We ran r²SCAN+rVV10 on C$_{2}$H$_{4}$Cl$_{2}$Pt (No. 2) and found that its electron density of states mass is 3.8 m_e, its effective density of conduction states at 300 K is 1.9e+20 per cm³, its distance to the next conduction band is 0.00 eV, its hole mass is 26 m_e, its hole density of states mass is 13 m_e and its effective density of valence states at 300 K is 1.2e+21 per cm³.

When C$_{14}$H$_{12}$Br$_{2}$N$_{2}$Pb (No. 15) is calculated with r²SCAN+rVV10, the electron density of states mass is 13 m_e, the effective density of conduction states at 300 K is 1.1e+21 per cm³, the distance to the next conduction band is 0.00 eV, the hole mass is 3.0 m_e, the hole density of states mass is 2.4 m_e and the effective density of valence states at 300 K is 9.5e+19 per cm³.

We ran r²SCAN+rVV10 on AcSbOS$_{2}$ (No. 129) and found that its electron density of states mass is 1.1 m_e, its effective density of conduction states at 300 K is 3.1e+19 per cm³, its distance to the next conduction band is 0.00 eV, its hole mass is 0.13 m_e, its hole density of states mass is 0.84 m_e and its effective density of valence states at 300 K is 1.9e+19 per cm³.

We ran r²SCAN+rVV10 on C$_{9}$H$_{12}$N$_{2}$O$_{6}$ (No. 1) and found that its electron density of states mass is 12 m_e, its effective density of conduction states at 300 K is 9.9e+20 per cm³, its distance to the next conduction band is 0.07 eV, its hole mass is 20 m_e, its hole density of states mass is 9.1 m_e and its effective density of valence states at 300 K is 6.9e+20 per cm³.